Within r2SCAN, vacancy-mediated Mn diffusion in AlIr [Pm-3m, No. 221] (Al-site substitutional–vacancy pair, vacancy also on the Al site) is found to have a Bader charge of Mn (at the transition state) of 0.91 e, a magnetic moment of Mn (at the transition state) of 4.00 μB, a relaxation volume (at the transition state) of 2.4 Å³ and a shortest Mn-Ir distance (at the transition state) of 2.37 Å.